Simulation summary

At the ωB97M-V//r²SCAN+rVV10 level, the reaction Ni* + Cl* + CF3COOH(g) → Ni(CF3COO)* + HCl(g) at a top Ni atom (originally bonded to 5 Cl) on NiCl2(10-14) surface (1.44 nm² cell) (remark: not checked against measurements) shows a reaction energy of the ligand's uptake of 0.26 eV.

According to ωB97M-V//r²SCAN+rVV10, the reaction Al(CH3)* + F* + CH4(g) → Al(CH3)2* + HF(g) at the added Al atom (originally bonded to 5 F) on α-AlF3(01-12) with one added AlF3 unit (1.92 nm² cell) (remark: not checked against measurements) has a reaction energy of the ligand's uptake of 2.37 eV.

At the HSE06-D3(BJ)//r²SCAN+rVV10 level, the reaction Ga(acac)2* + F* + Sn(acac)2(g) → Ga(acac)3* + SnF(acac)(g) at a top Ga atom (originally bonded to 3 F and 2 O) on fluorinated β-Ga2O3(010), with 11.6 F per nm² (1.37 nm² cell) (remark: not checked against measurements; a state may be metastable; crowded by its periodic images; the surface is metastable, as it has a lower form) shows a reaction energy of the ligand's uptake of 0.24 eV.

According to RPBE//r²SCAN+rVV10, the reaction Hf(OCH3)* + F* + CH3OH(g) → Hf(OCH3)2* + HF(g) at a top Hf atom (originally bonded to 5 F and 1 O) on non-crystalline HfO2 with 6.7 F atoms per square nanometre (1.19 nm² cell) (remark: not checked against measurements; one patch of a glass that a learned potential made; the surface is metastable, as it has a lower form) has a reaction energy of the ligand's uptake of 0.40 eV.

According to HSE06-D3(BJ)//r²SCAN+rVV10, the reaction Al* + CH3CN(g) → Al(CH3CN)* at a top Al atom (originally bonded to 3 O and 3 F) on fluorinated α-Al2O3 (0001) surface with an F coverage of 15.3 nm⁻² (1.37 nm² cell) (remark: not checked against measurements; a state may be metastable) has a reaction energy of the ligand's uptake of 1.10 eV.

According to rev-vdW-DF2//r²SCAN+rVV10, the reaction Al(C2H5)2* + F* + Zn(C2H5)2(g) → Al(C2H5)3* + ZnF(C2H5)(g) at a top Al atom (originally bonded to 4 F and 2 O) on amorphous AlOF (in a rebuilt form of the surface, 1.39 nm² cell) (remark: not checked against measurements; a state may be metastable; one site of one small amorphous model) has a reaction energy of the ligand's uptake of 2.68 eV.

According to HSE06-D3(BJ)//r²SCAN+rVV10, the reaction La* + NH3(g) → La(NH3)* at a top La atom (originally bonded to 9 F) on LaF3(0001) surface (1.33 nm² cell) (remark: not checked against measurements) has a reaction energy of the ligand's uptake of -0.91 eV.

According to r²SCAN+rVV10, the reaction AlCl2* + F* + SiCl4(g) → AlCl3* + SiFCl3(g) at a top Al atom (originally bonded to 3 N and 3 F) on AlN(0001), with three F for every four top Al atoms (1.33 nm² cell) (remark: not checked against measurements; the polar slab has an unscreened field) has a reaction energy of the ligand's uptake of -0.50 eV.

At the rev-vdW-DF2//r²SCAN+rVV10 level, the reaction Hf(hfac)* + F* + Hhfac(g) → Hf(hfac)2* + HF(g) at a top Hf atom (originally bonded to already come out onto the surface, 6.3 Å from its site, and has 6 F) on fluorinated m-HfO2(-111), F areal density 18.3 × 10¹⁴ cm⁻² (in a rebuilt form of the surface, 1.31 nm² cell) (remark: not checked against measurements; crowded by its periodic images; the surface has many rebuilt forms, and lower ones may exist; the surface is metastable, as it has a lower form) shows a reaction energy of the ligand's uptake of -0.82 eV.

At the HSE06-D3(BJ)//r²SCAN+rVV10 level, the reaction Ti* + Hacac(g) → Ti(acac)* + H* (on O) at a top Ti atom (originally bonded to 5 O) on bare rutile TiO2(110) (1.15 nm² cell) (remark: not checked against measurements; sensitive to the slab's thickness) shows a reaction energy of the ligand's uptake of -2.29 eV.

According to HSE06-D3(BJ)//r²SCAN+rVV10, the reaction Hf(CH3)2* + F* + Al(CH3)3(g) → Hf(CH3)3* + AlF(CH3)2(g) at a top Hf atom (originally bonded to 6 F) on HfF4(100) surface (1.52 nm² cell) (remark: not checked against measurements) has a reaction energy of the ligand's uptake of 0.94 eV.

According to RPBE//r²SCAN+rVV10, the reaction Zn(Me2amd)* + H(Me2amd)(g) → Zn(Me2amd)2* + H* (on O) (Me2amd = N,N'-dimethylacetamidinate) at a top Zn atom (originally bonded to 3 O) on clean (10-10)-oriented slab of wurtzite ZnO (1.34 nm² cell) (remark: not checked against measurements; a state may be metastable; crowded by its periodic images) has a reaction energy of the ligand's uptake of -0.45 eV.

According to r²SCAN+rVV10, the reaction In(hfac)2* + Hhfac(g) → In(hfac)3* + H* (on O) at a top In atom (originally bonded to 5 O) on clean bixbyite In2O3(111) (1.78 nm² cell) (remark: not checked against measurements; a state may be metastable; crowded by its periodic images) has a reaction energy of the ligand's uptake of -1.44 eV.

At the ωB97M-V//r²SCAN+rVV10 level, the reaction Zr* + H(Me2amd)(g) → Zr(Me2amd)* + H* (on O) (Me2amd = N,N'-dimethylacetamidinate) at a top Zr atom (originally bonded to 6 O) on clean (-111)-oriented slab of monoclinic ZrO2 (1.33 nm² cell) (remark: not checked against measurements) shows a reaction energy of the ligand's uptake of -2.23 eV.

According to HSE06-D3(BJ)//r²SCAN+rVV10, the reaction Mg* + Cl* + C2H6(g) → Mg(C2H5)* + HCl(g) at a top Mg atom (originally bonded to 5 Cl) on MgCl2(10-14) (1.56 nm² cell) (remark: not checked against measurements) has a reaction energy of the ligand's uptake of 2.87 eV.

According to RPBE//r²SCAN+rVV10, the reaction Zn* + F* + Hhfac(g) → Zn(hfac)* + HF(g) at a top Zn atom (originally bonded to 5 F) on ZnF2(110) (1.65 nm² cell) (remark: not checked against measurements) has a reaction energy of the ligand's uptake of 0.85 eV.

At the rev-vdW-DF2//r²SCAN+rVV10 level, the reaction La* + HCOOH(g) → La(HCOO)* + H* (on O) at a top La atom (originally bonded to 6 O) on La2O3(0001) (hexagonal, bare surface) (1.20 nm² cell) (remark: not checked against measurements) shows a reaction energy of the ligand's uptake of -1.69 eV.

According to ωB97M-V//r²SCAN+rVV10, the reaction Zr* + F* + CH3OH(g) → Zr(OCH3)* + HF(g) at a top Zr atom (originally bonded to 6 F) on β-ZrF4 (-111) facet (1.80 nm² cell) (remark: not checked against measurements) has a reaction energy of the ligand's uptake of 0.08 eV.

According to rev-vdW-DF2//r²SCAN+rVV10, the reaction Co(PF3)2* + PF3(g) → Co(PF3)3* at the added Co atom (originally bonded to 3 Co) on Co(0001) with a single adatom (1.31 nm² cell) (remark: not checked against measurements; a state may be metastable) has a reaction energy of the ligand's uptake of -1.63 eV.

According to rev-vdW-DF2//r²SCAN+rVV10, the reaction Si* + F* + Ga(NMe2)3(g) → Si(NMe2)* + GaF(NMe2)2(g) at a top Si atom (originally bonded to 3 O and 1 F) on non-crystalline SiO2 with 4.1 F atoms per square nanometre (1.45 nm² cell) (remark: not checked against measurements; a state may be metastable; one patch of a glass that a learned potential made) has a reaction energy of the ligand's uptake of -0.02 eV.

At the r²SCAN+rVV10 level, the reaction Li* + F* + Al(CH3)3(g) → Li(CH3)* + AlF(CH3)2(g) at a top Li atom (originally bonded to 5 F) on LiF(100) surface (1.18 nm² cell) (remark: not checked against measurements) shows a reaction energy of the ligand's uptake of 1.48 eV.

According to r²SCAN+rVV10, the reaction HfH* + F* + H2(g) → HfH2* + HF(g) at a top Hf atom (originally bonded to 6 F) on amorphous HfF4 (1.39 nm² cell) (remark: not checked against measurements; one site of one small amorphous model) has a reaction energy of the ligand's uptake of 1.91 eV.

At the ωB97M-V//r²SCAN+rVV10 level, the reaction Sn(CH3)3* + F* + Al(CH3)3(g) → Sn(CH3)4* + AlF(CH3)2(g) at a top Sn atom (originally bonded to 6 F) on SnF4(001) (1.65 nm² cell) (remark: not checked against measurements; a state is an ion pair, not a neutral adsorbed molecule; a state may be metastable) shows a reaction energy of the ligand's uptake of -0.85 eV.